Calculated properties

Crystal & Space group & System & Functional & Remark & Result \\
\hline
ReRuOs & Ama2, No. 40 & - & r²SCAN & - & shear modulus μ 234 GPa; elastic modulus (E) 585 GPa \\
BaZn$_2$Se$_3$ & Pmn2$_1$, No. 31 & wavelength: 355, thickness: 2000, diameter: 80, bias: 5, gap: HSE06, bands: semilocal, shift: 0.9 & AMSET (on r2SCAN's bands) & with an input set by hand & electron mobility (μ$_e$) in the PD 82.6 cm² V⁻¹ s⁻¹; hole mobility in the photodiode 5.7 cm² V⁻¹ s⁻¹ \\
Au$_3$AsS$_3$ & P$\bar{4}$3m, No. 215 & (1 0 0) slab & r2SCAN+rVV10 & - & E$_{vac}$ − E$_{VBM}$ 5.96 eV \\
InAlF4 & Pmc21 & - & an optimally tuned hybrid (PBE-based) & - & optimally tuned short-range exact-exchange fraction 47.9 %; quadratic spread of the Wannier function used to tune the functional 4.24 Å² \\
Na$_2$NbSe$_3$ & C2/m, No. 12 & - & r2SCAN+rVV10 & - & calculated density 4.65 g cm⁻³; energy relative to competing phases 39 meV/atom; cohesive energy of the solid 3.99 eV per atom \\
Cs2PbMgTe4 & Fddd & - & HSE & - & calculated smallest direct band-gap energy E$_g$,dir 1.17 eV; calculated energy gap including spin-orbit interaction 1.10 eV \\
WReSi$_2$ & P$\bar{6}$m2, No. 187 & - & r²SCAN & - & atomic volume 14.5 Å³ per atom \\
Fe$_4$Zn$_9$ & I$\bar{4}$3m, No. 217 & - & r²SCAN & - & atomic volume 13.5 Å³ per atom \\
LaBeSbO$_5$ & C2/c, No. 15 & - & r2SCAN, harmonic & - & min ω$_{opt}$(Γ) (r2SCAN, < 0 if imaginary) -45 cm-1; highest q = 0 phonon frequency from the analytic part of the r2SCAN dynamical matrix 866 cm-1; minimum r2SCAN phonon frequency at cell-doubling zone-boundary points (negative if imaginary) -50 cm-1; largest-magnitude imaginary frequency in the r2SCAN phonon spectrum (shown as negative, 0 if none) -50 cm-1; r²SCAN maximum phonon frequency ω$_{max}$ 896 cm-1 \\
AgZn2GaTe4 & I-42m & temperature: 600, bands: hse06, carriers: holes, doping: 19 & phonons at Γ and the response to a field (r2SCAN) & - & ε$_{static}$ as supplied to AMSET 11.3; effective polar optical phonon energy 24 meV \\
CsCo$_2$S$_2$ & I4/mmm, No. 139 & - & r²SCAN & - & heat of formation -0.72 eV per atom \\
ScNi2CuBe2 & Cmmm & - & phonons alone in r2SCAN, at 300 K & - & electron mean free path λ at 300 K (r2SCAN) 9.0 nm \\